DFT results

Compound & Symmetry & System & Method & Strain energy [meV atom⁻¹] & Average of the two in-plane principal stresses (tension taken as positive) [GPa] \\
\hline
In6NP2As3 & P3m1 & -2% (0001) biaxial strain & GFN1-xTB (tight binding) & 6.077 & -1.878 \\